Simulation summary

Compound	System	Functional	Remark	Result
β-Si3N4 (0001) surface without adsorbates	Si atom (in SiH3; bonded to 3 H, and to N of the surface) of reacted Si2H6 (split into SiH2 (on N and Si), H (on Si) and SiH3 (on N and Si)), coverage 0.67 per nm²	r2SCAN+rVV10	the surface is metastable, as it has a lower form; other products may be lower	shortest Si–H bond length 1.47 Å; longest Si-H bond distance 1.60 Å; adsorbate–substrate bond distance d(Si–N) 1.70 Å; height h above the top non-H atom of the adsorbate-free slab 1.2 Å
Mo(110)-(2×1) with 0.5 ML of O in threefold hollow sites	C atom (bonded to 3 H and N; one of 8 alike) of intact adsorbed Zr(NMe2)4, coverage 0.89 per nm²	RPBE ΔSCF on r2SCAN+rVV10 geometries	not checked against measurements; partly dissociated, with a bond stretched by over 18%	core-level C 1s binding-energy shift (relative to C bonded to 3 H and N in gaseous Zr(NMe2)4, a mean over 8 such atoms, after adding the adsorbate-free surface's work function) -0.65 eV
isolated silver adatom on the (0001) surface of ruthenium subjected to 1.5% tensile biaxial strain	-	transition-state theory on r2SCAN+rVV10	not checked against measurements; the program warned about an electronic state; only a scale, as the barrier is under 3 kT	k_hop per path along the easiest direction (T = 25 °C) 6.3e+10 s⁻¹; k_hop per path along the easiest direction (T = 100 °C) 1.1e+11 s⁻¹; k_hop per path along the easiest direction (T = 250 °C) 2.2e+11 s⁻¹; k_hop per path along the easiest direction (T = 400 °C) 3.2e+11 s⁻¹
gas-phase oxygen transfer Rh(C2H4)2(acac) + N2O → RhO(C2H4)2(acac) + N2	acac: acetylacetonate	ωB97X-D3(BJ)	-	Rh Hirshfeld charge (first reactant) 0.36 e; r(N-O) for the reacting bond of reactant 2 1.18 Å; N–O Mayer bond order in the second reactant (reacting bond) 1.74; Hirshfeld charge q(N) at the reaction centre of the second reactant 0.22 e